Simulation summary

CoMnF6 [P-1] by r2SCAN+U → mass per unit volume 3.23 g/cm3, formation energy ΔE$_{cp}$ relative to the most competing phases 56 meV per atom